hemimorphite (Zn4Si2O7(OH)2·H2O) by DFT (r2SCAN) → highest polar longitudinal frequency 3727 cm-1
Sr2PdO3 (Immm, orthorhombic) by DFT (r2SCAN) → percent change of axes for 1 percent of volume (a) 0.54, percent change of axes for 1 percent of volume (b) 0.22, percent change of axes for 1 percent of volume (c) 0.24
Sc2Se3 (Immm) by DFT (r2SCAN) → isochoric specific heat at 298 K 0.360 J/(g K)
Al2Se3 (Imm2), at 300 K by r²SCAN+rVV10 → median speed (heat carriers along the best direction) 1.8 km/s, median lifetime (heat carriers along the best direction) 18 ps
Gd3MgAlS7 (P63, hexagonal), temp. 600 K by DFT (r2SCAN) → frequency below which heat is carried (50%) 36 cm-1, frequency below which heat is carried (90%) 137 cm-1
NaCdAs (Pnma, orthorhombic) by HSE06+SOC → undoped Seebeck coefficient (300 K) -223 μV/K, undoped Seebeck coefficient (600 K) -135 μV/K, undoped Seebeck coefficient (900 K) -110 μV/K
DyCuPb (P63mc) by DFT (r2SCAN) → resistivity rise at 300 K 0.35 % per K, resistivity at 77 K 5.3 μΩ cm, resistivity of 8nm wire along best of three axes at 300 K 74 μΩ cm, current weighted mean free path at 300 K 31 nm, Drude lifetime at 300 K 44 fs, electronic thermal conductivity by Wiedemann Franz at 300 K 28 W/(m K)
KTi2F7 (P2/m, monoclinic) by r²SCAN+U → energy of formation -3.60 eV/atom
Ag2HgGeTe4 (I-4, tetragonal) by r²SCAN+rVV10 → volume 31.7 Å³/atom
Zn2SiO5 (Imm2, orthorhombic), temp. 600 K by DFT (r2SCAN) → cubic forces at classical thermal displacements percent of harmonic 22, four phonon percent of heat carrying phonons scattering 29, tunnelling percent of conductivity 14
BaAlGeH (P3m1, trigonal) by DFT (r2SCAN) (remark: signs depend on the cell's orientation) → piezoelectric strain coefficient (d15) 3.0 pC/N, piezoelectric strain coefficient (d22) 1.1 pC/N, piezoelectric strain coefficient (d31) -1.4 pC/N, piezoelectric strain coefficient (d33) -3.0 pC/N
SrZn(SO4)2 (R-3, rhombohedral) by hybrid DFT (HSE06) → electronic permittivity 2.75, refractive index 1.66, birefringence 0.019, reflectance below the gap 0.061, electronic polarisability 12.4 Å³ per formula unit